{"compound": "gas-phase dissociation BMeF2⁺ → BMeF⁺ + F", "method": "ωB97M-V//ωB97X-D3(BJ)", "remark": "not checked against measurements; a structure keeps a stray imaginary mode", "dissociation energy at 0 K [eV]": 2.47}
{"compound": "amorphous SiO2 with 4.1 OH per nm²", "system": "reaction O-H* + Zr(NMe2)4 → O-Zr(NMe2)3* + HNMe2 (Zr(NMe2)4 = tetrakis(dimethylamido)zirconium) at a full inhibitor layer of bis(dimethylamino)dimethylsilane (bound by SiMe2(NMe2)2 + H* → SiC4H12N* + C2H7N; 2.1 per nm²), 1.45 nm² cell, gas at 10 Pa", "method": "transition-state theory on optB88-vdW//r2SCAN+rVV10", "remark": "not checked against measurements; one patch of a glass that a learned potential made; the slab has a lower form; with estimated vibrations", "Arrhenius activation energy of the reaction from the adsorbed state (250 °C) [eV]": 0.58, "log10 of the rate constant of the reaction from the adsorbed state in s⁻¹ (250 °C)": 4.4, "log10 of the reverse rate constant in s⁻¹ (250 °C)": 4.0, "log10 of the reaction probability per collision (250 °C)": -6.0}
{"compound": "O-terminated TiN(111) with 1 ML O on the sites of the next N layer and H on 1/3 of the O atoms", "system": "reaction O-H* + Ru(tmm)(CO)3 → O-Ru(CO)3(tmm·H)* (Ru(tmm)(CO)3 = tricarbonyl(trimethylenemethane)ruthenium) at a full inhibitor layer of trimethoxy(propyl)silane (bound by Si(nPr)(OMe)3 + H* → SiC5H13O2* + CH4O; 1.8 per nm²), in-plane cell area 1.62 nm², pressure of the gas 10 Pa", "method": "transition-state theory on rev-vdW-DF2//r2SCAN+rVV10", "remark": "not checked against measurements; from a constrained structure, not a true saddle; with estimated vibrations", "log10 of the rate constant of the reaction from the adsorbed state in s⁻¹ (250 °C)": -4.6}
{"compound": "NH2/NH-terminated β-Si3N4(0001) (6.0 and 6.0 nm⁻², respectively)", "system": "reaction N-H* + SiH3(NMe2) → N-SiH3* + HNMe2 (first ligand exchange), computational cell spanning 1.50 nm^2", "method": "transition-state theory on HSE06-D3(BJ)//r2SCAN+rVV10 with a ωB97M-V cluster correction", "remark": "r2SCAN+rVV10 missed its lab check on barriers", "log10 of the rate of crossing the barrier in s⁻¹ (from the gas at 1 Torr, per free site, 100 °C)": -10.6, "log10 of the rate of crossing the barrier in s⁻¹ (from the gas at 1 Torr, per free site, 200 °C)": -8.3, "log10 of the rate of crossing the barrier in s⁻¹ (from the gas at 1 Torr, per free site, 300 °C)": -6.8, "log10 of the rate of crossing the barrier in s⁻¹ (from the gas at 1 Torr, per free site, 400 °C)": -5.7, "log10 of the rate constant of crossing the barrier in s⁻¹ (from the adsorbed state, 100 °C)": -3.9, "log10 of the rate constant of crossing the barrier in s⁻¹ (from the adsorbed state, 200 °C)": -0.6}
{"compound": "the gas-phase dissociative electron attachment e⁻ + Ga(tBu) → Ga⁻ + tBu", "method": "PBE0-D3(BJ)//ωB97X-D3(BJ)", "remark": "not checked against measurements; an atom's spin-orbit lowering may be too small", "thermochemical threshold energy at 0 K [eV]": 1.70}
{"compound": "gas-phase reaction ScCp2(SiH3) → ScCp2 + SiH3", "method": "r2SCAN-D4//PBE0-D3(BJ)", "remark": "not checked against measurements", "bond dissociation enthalpy at 298 K [kJ/mol]": 230.0}
{"compound": "isolated slab with 8 metal-atom layers built from bulk P21/c HfO2 in the (-101) orientation", "system": "NH-for-O exchange at a coverage of 1 per 35 Å² on each surface", "method": "LDA on r2SCAN+rVV10 geometries", "remark": "not checked against measurements; sensitive to the arrangement of H", "magnitude of the difference between its faces' vacuum levels [eV]": 0.00}
{"compound": "electron-attachment-induced cleavage of vapor-phase SF4Cl into neutral SF3Cl and the atomic fluorine anion", "method": "ωB97M-V//ωB97X-D3(BJ)", "remark": "not checked against measurements", "thermochemical threshold energy at 0 K [eV]": -1.51}
{"compound": "TaF5 adsorbed on the (110) facet of Al3Ta with Al as the terminating layer", "method": "RPBE//rev-vdW-DF2", "remark": "the same calculation in rev-vdW-DF2 missed its lab check on binding energies", "harmonic free energy of adsorption at 10 Pa (200 °C) [eV]": 0.55, "harmonic free energy of adsorption at 10 Pa (300 °C) [eV]": 0.83, "harmonic free energy of adsorption at 10 Pa (400 °C) [eV]": 1.12}
{"compound": "a (111) superlattice of perovskite SrTiO3 and CaZrO3", "system": "3 and 1 cation planes in turn, stress-free, space group R3, pseudocubic axes a ≤ b ≤ c", "method": "DFT-LDA", "remark": "the same calculation in r2SCAN+rVV10 missed its lab check; the cell is polar, so this may be a frozen ferroelectric's response; omits the quantum motion that keeps real SrTiO3 non-polar", "soft-mode frequency along a [cm-1]": 178, "soft-mode frequency along b [cm-1]": 178, "soft-mode frequency along c [cm-1]": 197, "soft-mode share of the ionic permittivity along a": 0.11, "soft-mode share of the ionic permittivity along b": 0.15, "soft-mode share of the ionic permittivity along c": 0.16}
{"compound": "P21/m AuAl(010) with one adsorbed C atom per cell", "system": "160 Å² surface cell, cell with β = 92°", "method": "r²SCAN", "mean Al-C bond length between added atoms and the substrate [Å]": 1.96, "mean Au-C bond length between added atoms and the substrate [Å]": 2.56}
{"compound": "CH3CCH(ads) → CH3CC(ads) + H(ads) on Si-terminated NbSi2(10-12)", "method": "r2SCAN+rVV10//rev-vdW-DF2", "remark": "the same calculation in rev-vdW-DF2 missed its lab check", "activation barrier from the adsorbed reactant [eV]": 1.32, "energy of the transition state relative to the gas-phase reactant [eV]": -1.50}